Computed values

formula; theory; remark; DC dielectric constant
a-Se0.47Ge0.27Te0.21Si0.05; DFT (r2SCAN); a learned potential made the glass; 11.2
a-Hf0.79Al0.12Si0.09O1.94; DFT (r2SCAN); a learned potential made the glass; 16.6
a-Hf0.59La0.3Ta0.11O1.91; DFT (r2SCAN); a learned potential made the glass; 21.5
a-Al0.5Mg0.21Si0.18K0.11O1.38; DFT (r2SCAN); a learned potential made the glass; 7.11
a-Ta0.51Hf0.49O2.25; DFT (r2SCAN); a learned potential made the glass; 19.6
amorphous Ca42Si33Al25 oxide; DFT (r2SCAN); a learned potential made the glass; 8.63
a-Ba0.1Te0.9O1.9; DFT (r2SCAN); a learned potential made the glass; 26.1
a-Zr0.72La0.28O1.86; DFT (r2SCAN); a learned potential made the glass; 25.1
a-Al0.39B0.32Si0.18K0.11O1.48; DFT (r2SCAN); a learned potential made the glass; 5.74
a-Ta0.89Al0.06Zr0.05O2.42; DFT (r2SCAN); a learned potential made the glass; 18.2
a-Sn0.6In0.2W0.2O2.1; DFT (r2SCAN); a learned potential made the glass; 15.0
amorphous aluminum silicon calcium oxynitride (Al0.6Si0.27Ca0.13O0.643N0.618); DFT (r2SCAN); a learned potential made the glass; 9.66
a-Sn0.71In0.17Al0.12O1.86; DFT (r2SCAN); a learned potential made the glass; 13.8
amorphous Al53Si35Zn12 oxide; DFT (r2SCAN); a learned potential made the glass; 7.21
a-Ta0.5Zr0.37W0.13O2.38; DFT (r2SCAN); a learned potential made the glass; 19.7
a-Se0.46As0.41S0.13; DFT (r2SCAN); a learned potential made the glass; 10.5
a-In0.78Al0.13Mg0.09O1.46; DFT (r2SCAN); a learned potential made the glass; 14.1
a-Si0.9Y0.1O1.95; DFT (r2SCAN); a learned potential made the glass; 5.09
amorphous (SnO2)0.711(SiO2)0.178(Ga2O3)0.056(In2O3)0.056; DFT (r2SCAN); a learned potential made the glass; 12.9
a-Al0.66La0.34Ox; DFT (r2SCAN); a learned potential made the glass; 15.1
a-Si0.54B0.27Mg0.19O1.68; DFT (r2SCAN); a learned potential made the glass; 4.57
amorphous zirconium hafnium oxynitride (Zr0.62Hf0.38O1.042N0.639); DFT (r2SCAN); a learned potential made the glass; 28.2
a-Ta0.8Nb0.13Ti0.07O2.46; DFT (r2SCAN); a learned potential made the glass; 20.5
amorphous aluminum hafnium silicon oxynitride (Al0.37Hf0.36Si0.27O1.556N0.173); DFT (r2SCAN); a learned potential made the glass; 11.5